Calculated properties

## CsCl-type VRu
r2SCAN results
log moment slope with log volume: 3.39
hydrostatic bulk modulus: 247 GPa

## Hf1 Ru3 Zr2 in P4/mmm, no. 123
r2SCAN results
electrons per atom (filled shells, Hf 5d): 2.8
band centre from the Fermi level (filled shells, Hf 5d): -3.07 eV
electrons per atom (filled shells, Zr 4d): 2.9
band centre from the Fermi level (filled shells, Zr 4d): -2.99 eV
electrons per atom (filled shells, Ru 4d): 7.4
band centre from the Fermi level (filled shells, Ru 4d): -2.85 eV

## B1 Mg1 Sc1 in R-3m, no. 166
r2SCAN results
resistivity times mean free path along worst axis: 26.6 ×10⁻¹⁶ Ω m²
spin polarisation of current: -19 %

## Mo5 Nb7 in Cmmm, no. 65
r2SCAN results
unscreened plasma energy of free electrons: 7.42 eV
least unscreened plasma energy over polarisations: 6.60 eV
lowest plasmon: 11.01 eV
plasmonic quality −ε1/ε2 at 633 nm: 0.12
sunlight absorbed by an opaque piece: 32 %
daylight through a 10 nm film: 15 %

## Na4CuPu3S8 in R-3m
r2SCAN results
volume: 22.2 Å³/atom

## Cu1 Ga5 O8 in F-43m, no. 216
r2SCAN results
field gradient Vzz (Cu): 0.00 ×10²¹ V/m²

## C7 Re2 Sc5 in Cmmm, no. 65
r2SCAN results
nearest neighbours (C–C): 1.35 Å
nearest neighbours (Re–C): 2.00 Å
nearest neighbours (Sc–C): 2.25 Å

## H1 K2 Na1 Te1 in P4/mmm, no. 123
r2SCAN+rVV10 results
formation energy: -0.82 eV/atom

## La2NiIn8 in P4/mmm
r2SCAN results
electrons per atom (filled shells, In 5s): 1.1
band centre from the Fermi level (filled shells, In 5s): -5.39 eV
electrons per atom (filled shells, In 5p): 1.9
band centre from the Fermi level (filled shells, In 5p): -2.85 eV

## Au5 La5 Pd2 in C2/m, no. 12
r2SCAN results
colour CIELAB (L*): 75
colour CIELAB (a*): 5
colour CIELAB (b*): 12
colour CIELAB (C*): 13

## Rh1 Sr3 in Cmcm, no. 63
r2SCAN+rVV10 results
unscreened plasma energy of free electrons: 2.66 eV
least unscreened plasma energy over polarisations: 2.27 eV
lowest plasmon: 5.98 eV
plasmonic quality −ε1/ε2 at 633 nm: 0.36
sunlight absorbed by an opaque piece: 46 %
daylight through a 10 nm film: 39 %

## Ce1 O4 Rb4 in P-1, no. 2
r2SCAN results
mean Bader basin volume (Rb): 28.0 Å³
mean Bader basin volume (Ce): 20.8 Å³
mean Bader basin volume (O): 21.0 Å³

## Fe1 O8 P2 Sr1 Zn1 in P-1, no. 2
r2SCAN+U results
elastic constant (C44): 47.5 GPa
elastic constant (C55): 44.2 GPa
elastic constant (C66): 49.1 GPa
elastic constant (C14): -3.5 GPa
elastic constant (C15): -16.8 GPa
elastic constant (C16): 6.9 GPa

## Au2 Mg1 Pt1 in I-4m2, no. 119
r2SCAN results
mean Bader charge (Mg): 1.66 e
mean Bader charge (Pt): -0.70 e
mean Bader charge (Au): -0.48 e

## La1 Pd2 Zn3 in P6/mmm, no. 191
r2SCAN results
formation energy: -0.64 eV/atom

## lanthanum dicarbide in C2/c, no. 15
r2SCAN results
colour CIELAB (L*): 81
colour CIELAB (a*): -3
colour CIELAB (b*): 64
colour CIELAB (C*): 64